RhAsS (Pca21), at 600 K; r²SCAN; κL along a in a single 100 nm grain: 8.1 W/m-K; phonon thermal conductivity in the b direction inside one 100 nm grain: 7.1 W/m-K; intragranular κ_lat along the c axis (grain size 100 nm): 9.1 W/m-K
orthorhombic yttrium oxytelluride (Y2O2Te) (Fddd, orthorhombic), at 600 kelvin; r²SCAN; κL along a in a single 100 nm grain: 2.3 W/m-K; phonon thermal conductivity in the b direction inside one 100 nm grain: 1.7 W/m-K; intragranular κ_lat along the c axis (grain size 100 nm): 2.4 W/m-K